According to r2SCAN+rVV10, the band of the antisymmetric Ir-O stretch of O bonded to three Ir (2 modes per cell) at the reacting site after the step OH* → O* + H* (earlier: OH is adsorbed alone) on bare Ir(111) surface (supercell cross-section 1.0 nm²) (remark: such values missed their lab check in r2SCAN+rVV10; the product may have lower forms) has a harmonic vibrational frequency (intensity-weighted average) of 377 1/cm and a harmonic wavenumber with deuterium substituted for hydrogen of 377 1/cm.